Computed values

amorphous GeO2, one triplet O2 molecule, at one cell's bottleneck, in a ring of 8 Ge and 8 O atoms, centred 2.1 Å from the nearest atom of the undisturbed glass, closest contact O to O 2.54 Å / r²SCAN+rVV10 (remark: a learned potential made the glass; the search can miss sites where the gas takes an electron or reacts) / length of the hop over the barrier: 5.2 Å / largest net move of an atom of the glass in the hop over the barrier: 0.1 Å / barrier of that single hop from its shallower side (at coarser settings): 0.64 eV / barrier of that single hop from its deeper side (at coarser settings): 0.67 eV